Ca3PI3 (I4132), (100) facet | r²SCAN | ionisation energy 4.85 eV